First-principles data

In the lab, ThRh3 (Pm-3m) shows a = 4.148 Å (L1_2). When L12 ThRh3 is calculated with rev-vdW-DF2, the lattice constant a is 4.106 Å.